Computed values

formula  symmetry  theory  result
Sr2PdNi3Sn4  P-4m2, no. 115  HSE03  near-Fermi-level density of states (DOS, window half-width ≈ 0.4 eV) 0.485 states/eV per atom
CaCr2O6  C2/m, no. 12  r2SCAN  a 10.47 Å; unit-cell parameter b 3.725 Å; length of lattice vector c 6.766 Å